{"compound": "SnNb2Ti", "space_group": "P4_2/mmc, no. 131", "system": "substitutional zirconium impurity at the niobium site (ZrNb), 1 out of 16", "method": "PBEsol", "substitution energy E_sub [eV]": -0.10}